DFT results

Compound	Symmetry	Method	Result	measured
LiI·H2O	Pmma, orthorhombic	rev-vdW-DF2	crystallographic density Dx 3.19 g/cm³; E_compound − E_competing phases 47 meV atom⁻¹	LiI(H2O) (phase not stated): density = 3.13 g/cm³
NaAlBrCl3	Cm	r2SCAN+rVV10	crystallographic density Dx 2.43 g/cm³; E_compound − E_competing phases 26 meV atom⁻¹; E_coh 3.54 eV per atom	-
Ag2HgSI2	Cmc21	r2SCAN+rVV10	crystallographic density Dx 6.34 g/cm³; E_compound − E_competing phases 5 meV atom⁻¹; E_coh 2.44 eV per atom	Ag2HgSI2 (orthorhombic): density = 6.35 g/cm³ (X-ray density)
K2YbH2F2	I4/mmm	r2SCAN+rVV10	crystallographic density Dx 3.54 g/cm³; E_compound − E_competing phases 108 meV atom⁻¹; E_coh 3.41 eV per atom	-
Na2LiGaF6	R3, rhombohedral	DFT (r2SCAN)	crystallographic density Dx 3.56 g/cm³; E_compound − E_competing phases 11 meV atom⁻¹; E_coh 4.23 eV per atom	-
KCu4Te4Se	Immm, orthorhombic	DFT (r2SCAN)	crystallographic density Dx 5.45 g/cm³; E_compound − E_competing phases 28 meV atom⁻¹; E_coh 3.10 eV per atom; DOS at EF 0.33 per eV per atom	-
SrGa3Ge	I4mm, tetragonal	DFT-PBEsol	crystallographic density Dx 5.81 g/cm³; DOS at EF 0.26 per eV per atom	-
CsCuHgTe2	I-4m2, tetragonal	DFT (r2SCAN)	crystallographic density Dx 6.66 g/cm³; E_compound − E_competing phases 81 meV atom⁻¹; E_coh 2.39 eV per atom	-
TlPd2S3	P-3m1, trigonal	DFT (r2SCAN)	crystallographic density Dx 6.55 g/cm³; E_compound − E_competing phases -14 meV atom⁻¹; E_coh 3.65 eV per atom	-
BaGaGeH	P3m1, trigonal	DFT (r2SCAN)	crystallographic density Dx 5.47 g/cm³; E_compound − E_competing phases -32 meV atom⁻¹; E_coh 3.39 eV per atom	-
plumbous oxide (PbO)	P21/c, monoclinic	r2SCAN+rVV10	crystallographic density Dx 9.53 g/cm³; E_coh 4.20 eV per atom	PbO (phase not stated): density = 9.5 g/cm³ (given as relative density), cohesive energy = 662 kJ/mol (heats of formation)
RbLaO2	R-3m, rhombohedral	DFT (r2SCAN)	crystallographic density Dx 5.34 g/cm³; E_compound − E_competing phases -105 meV atom⁻¹	-
YCCl	C2/m	r2SCAN+rVV10	crystallographic density Dx 3.84 g/cm³	-
AlTa2N3	R3m, rhombohedral	DFT (r2SCAN)	crystallographic density Dx 11.18 g/cm³; E_coh 6.85 eV per atom; DOS at EF 0.031 per eV per atom	-
Tl3NbTe4	I-43m	r2SCAN+rVV10	crystallographic density Dx 7.13 g/cm³; E_compound − E_competing phases 36 meV atom⁻¹; E_coh 3.36 eV per atom	-
TeSeO4	Cmc21, orthorhombic	r2SCAN+rVV10	crystallographic density Dx 4.89 g/cm³; E_compound − E_competing phases 23 meV atom⁻¹; E_coh 3.69 eV per atom	TeSeO4 (Cc): density = 4.927 g/cm³ (X-ray diffraction)
LiBaBi	P4/nmm, tetragonal	r2SCAN+rVV10	crystallographic density Dx 6.07 g/cm³; E_coh 3.16 eV per atom	-
TaRhP	Pnma	optB86b-vdW	crystallographic density Dx 12.34 g/cm³; E_compound − E_competing phases 26 meV atom⁻¹; DOS at EF 0.62 per eV per atom	-
CsHfF5	P1, triclinic	DFT (r2SCAN)	crystallographic density Dx 5.79 g/cm³	-
1T-platinum ditelluride	-	r2SCAN+D4	crystallographic density Dx 9.91 g/cm³; E_compound − E_competing phases -81 meV atom⁻¹; DOS at EF 0.40 per eV per atom	density = 10.16 g/cm³ (moncheite)
NbO2I	Pnma, orthorhombic	r2SCAN+rVV10	crystallographic density Dx 5.42 g/cm³; E_compound − E_competing phases -20 meV atom⁻¹; E_coh 5.71 eV per atom	-
dicalcium lead tetraoxide (Ca2PbO4)	Pbam, orthorhombic	DFT (r2SCAN)	crystallographic density Dx 6.04 g/cm³; E_compound − E_competing phases -53 meV atom⁻¹; E_coh 4.98 eV per atom	-
PtCu3	Pm-3m, cubic	DFT (r2SCAN)	crystallographic density Dx 12.81 g/cm³; E_compound − E_competing phases -21 meV atom⁻¹; E_coh 4.50 eV per atom; DOS at EF 0.39 per eV per atom	-
barium zinc oxide (BaZnO2)	P3121, trigonal	DFT (r2SCAN)	crystallographic density Dx 5.80 g/cm³; E_coh 4.56 eV per atom	-
caesium hexabromoniobate(V) (CsNbBr6)	F-43m, cubic	r2SCAN+rVV10	crystallographic density Dx 3.97 g/cm³; E_compound − E_competing phases 33 meV atom⁻¹; E_coh 3.35 eV per atom	-
NiSi3P4	I-42m, tetragonal	r2SCAN+rVV10	crystallographic density Dx 3.22 g/cm³; E_compound − E_competing phases -19 meV atom⁻¹; E_coh 4.49 eV per atom	-
Cs2V4O11	Pmm2	DFT (r2SCAN)	crystallographic density Dx 3.64 g/cm³; E_compound − E_competing phases 4 meV atom⁻¹; E_coh 5.56 eV per atom	-
PdPb2	Fm-3m, cubic	DFT-PBEsol	crystallographic density Dx 11.56 g/cm³; DOS at EF 0.48 per eV per atom	-
Ca2PbN	Cmcm, orthorhombic	DFT (r2SCAN)	crystallographic density Dx 5.59 g/cm³; E_compound − E_competing phases -48 meV atom⁻¹; E_coh 3.81 eV per atom; DOS at EF 0.17 per eV per atom	-
Rb2Hg3PbBi4	P4mm, tetragonal	r2SCAN+rVV10	crystallographic density Dx 8.91 g/cm³; E_coh 1.89 eV per atom; DOS at EF 0.327 per eV per atom	-
Ba3Al4Ge4	Immm, orthorhombic	DFT (r2SCAN)	crystallographic density Dx 4.76 g/cm³; E_coh 3.71 eV per atom; DOS at EF 0.378 per eV per atom	-
NaCuCdS2	P3m1, trigonal	DFT (r2SCAN)	crystallographic density Dx 4.36 g/cm³; E_compound − E_competing phases 12 meV atom⁻¹; E_coh 3.19 eV per atom	-